{"compound": "B20 MnSi(0 0 1)", "system": "6.7-Å-thick slab", "method": "DFT-LDA", "remark": "doubtful: it includes the strain energy of another functional's geometry", "surface energy σ [J/m^2]": 2.9}
{"compound": "TiSi(1 0 0)", "space_group": "Cmmm, orthorhombic", "system": "7.2-Å-thick slab", "method": "DFT (PBE)", "surface energy σ [J/m^2]": 1.6}
{"compound": "wurtzite ZnTe(112̄0)", "space_group": "P6₃mc, hexagonal", "system": "4.4-Å-thick slab", "method": "DFT (PBE)", "surface energy σ [J/m^2]": 0.2, "measured": "ZnTe (F-43m): surface energy 0.56 J/m² ((110) face, fracture energy, fracture experiments)"}
{"compound": "Ru₂GeSi(0 0 1)", "space_group": "P2₁, monoclinic", "system": "9.5-Å-thick slab", "method": "DFT (PBEsol)", "surface energy σ [J/m^2]": 2.5}
{"compound": "Ga₄AlAs₅(1 0 0)", "space_group": "Imm2, orthorhombic", "system": "6.0-Å-thick slab", "method": "DFT (PBEsol)", "surface energy σ [J/m^2]": 0.8}
{"compound": "Cd2Zn3S4Te", "space_group": "R3m", "system": "(11-20) surface, 6.1 Å film", "method": "PET-OMat-S (machine-learned potential)", "surface energy σ [J/m^2]": 0.2}
{"compound": "AgTcO₄(0 0 1)", "space_group": "I4₁/a, tetragonal", "system": "11.1-Å-thick slab", "method": "rSCAN", "remark": "doubtful: it includes the strain energy of another functional's geometry", "surface energy σ [J/m^2]": 0.2}
{"compound": "K2S", "space_group": "Fm-3m", "system": "(111) surface, 8.3 Å film", "method": "vdW-DF-cx", "remark": "doubtful: it includes the strain energy of another functional's geometry", "surface energy σ [J/m^2]": 0.3}
{"compound": "Mn2GaSi", "space_group": "Pmn21", "system": "(100) surface, 5.8 Å film", "method": "DFT-LDA", "remark": "doubtful: it includes the strain energy of another functional's geometry", "surface energy σ [J/m^2]": 2.0}
{"compound": "FeNiB₂(1 0 0)", "space_group": "Pmn2₁, orthorhombic", "system": "9.2-Å-thick slab", "method": "MACE-MPA-0 (machine-learned potential)", "surface energy σ [J/m^2]": 2.5}
{"compound": "CrB-type CaSi", "space_group": "Cmcm", "system": "(001) surface, 5.8 Å film", "method": "DFT (PBE)", "surface energy σ [J/m^2]": 0.9}
{"compound": "NiSi₂(1 1 1)", "space_group": "Fm3̄m, cubic", "system": "15.6-Å-thick slab", "method": "DFT (PBE)", "remark": "doubtful: it includes the strain energy of another functional's geometry", "surface energy σ [J/m^2]": 1.0}
{"compound": "Ag₂Se(0 1 0)", "space_group": "Cmcm, orthorhombic", "system": "15.5-Å-thick slab", "method": "DFT (PBEsol)", "surface energy σ [J/m^2]": 0.2}
{"compound": "Al2InGaTe3Se", "space_group": "Immm", "system": "(010) surface, 11.7 Å film", "method": "DFT-LDA", "remark": "doubtful: it includes the strain energy of another functional's geometry", "surface energy σ [J/m^2]": 0.4}
{"compound": "TiGeSi(0 0 1)", "space_group": "C2/c, monoclinic", "system": "8.6-Å-thick slab", "method": "DFT (r2SCAN)", "surface energy σ [J/m^2]": 1.8}
{"compound": "ZnSiP₂(112̄0)", "space_group": "R3m, rhombohedral", "system": "5.7-Å-thick slab", "method": "DFT (PBE)", "remark": "doubtful: it includes the strain energy of another functional's geometry", "surface energy σ [J/m^2]": 0.6}
{"compound": "TiCrSe2", "space_group": "P-3m1", "system": "(11-20) surface, 3.6 Å film", "method": "DFT (PBEsol)", "surface energy σ [J/m^2]": 0.5}
{"compound": "Zr₂Ti₃N₅(1 0 0)", "space_group": "C2/m, monoclinic", "system": "13.5-Å-thick slab", "method": "DFT (PBE)", "surface energy σ [J/m^2]": 2.5}
{"compound": "Mo(1 1 0)", "system": "11.2-Å-thick slab", "method": "DFT (r2SCAN)", "surface energy σ [J/m^2]": 3.1, "measured": "Mo (Im-3m): mean surface energy 1.96 J/m² (at melting point)"}
{"compound": "TlAlPAs(0 1 0)", "space_group": "Pm, monoclinic", "system": "6.2-Å-thick slab", "method": "DFT (PBE)", "surface energy σ [J/m^2]": 0.5}
{"compound": "AgP₂(0 0 1)", "space_group": "P2₁/c, monoclinic", "system": "10.9-Å-thick slab", "method": "PBE+D3", "remark": "doubtful: it includes the strain energy of another functional's geometry", "surface energy σ [J/m^2]": 1.2}
{"compound": "Mo₃WSi₈(0 1 0)", "space_group": "Immm, orthorhombic", "system": "11.7-Å-thick slab", "method": "SevenNet-l3i5 (machine-learned potential)", "surface energy σ [J/m^2]": 1.7}
{"compound": "rock-salt AgCl", "space_group": "Fm-3m", "system": "(110) surface, 21.2 Å film", "method": "PET-OMAD-S+D3(BJ) (machine-learned potential)", "surface energy σ [J/m^2]": 0.7}
{"compound": "wurtzite GaSb", "space_group": "P63mc", "system": "(10-10) surface, 14.9 Å film", "method": "PET-OMat-S (machine-learned potential)", "surface energy σ [J/m^2]": 0.4}
{"compound": "CSi₇(112̄0)", "space_group": "R3m, rhombohedral", "system": "9.1-Å-thick slab", "method": "Tersoff (force field)", "surface energy σ [J/m^2]": 0.8}
{"compound": "hcp Co(0001)", "system": "5.9-Å-thick slab", "method": "DFT (PBE)", "remark": "doubtful: it includes the strain energy of another functional's geometry", "surface energy σ [J/m^2]": 2.1, "measured": "Co (β (HCP), P63/mmc): mean surface energy 2.1 J/m²"}
{"compound": "ZrPtGe₂(1 0 0)", "space_group": "Pmn2₁, orthorhombic", "system": "6.2-Å-thick slab", "method": "DFT (r2SCAN)", "remark": "doubtful: it includes the strain energy of another functional's geometry", "surface energy σ [J/m^2]": 1.3}
{"compound": "FeSiO3", "space_group": "C2/c", "system": "(001) surface, 7.5 Å film", "method": "DFT (PBE)", "surface energy σ [J/m^2]": 1.3}
{"compound": "Li₂AgF₆(1 0 0)", "space_group": "P4₂/mnm, tetragonal", "system": "4.7-Å-thick slab", "method": "DFT (PBEsol)", "surface energy σ [J/m^2]": 0.4}
{"compound": "GaAl₅(1 0 0)", "space_group": "C2/m, monoclinic", "system": "6.0-Å-thick slab", "method": "DFT (PBEsol)", "surface energy σ [J/m^2]": 1.1}
{"compound": "collapsed tetragonal CaFe₂As₂(1 0 0)", "system": "5.9-Å-thick slab", "method": "DFT-LDA", "remark": "doubtful", "surface energy σ [J/m^2]": 1.9}
{"compound": "chalcopyrite InGaP₂(1 1 0)", "system": "6.0-Å-thick slab", "method": "SevenNet-l3i5 (machine-learned potential)", "surface energy σ [J/m^2]": 0.7}